formula & space group & system & theory & cubic forces at classical thermal displacements percent of harmonic & four phonon percent of heat carrying phonons scattering & tunnelling percent of conductivity \\
\hline
Ba3Se2S & Immm, orthorhombic & calculated at 600 K & r2SCAN+rVV10 & 26 & 16 & 7 \\
RbNdO2 & R-3m, rhombohedral & calculated at 300 K & DFT (r2SCAN) & 20 & 14 & 3 \\
KBiP2Se6 & P21, monoclinic & calculated at 300 K & r2SCAN+rVV10 & 18 & 17 & 33 \\
Sm4Ge3S12 & R3c & at 300 K & DFT (r2SCAN) & 17 & 20 & 46 \\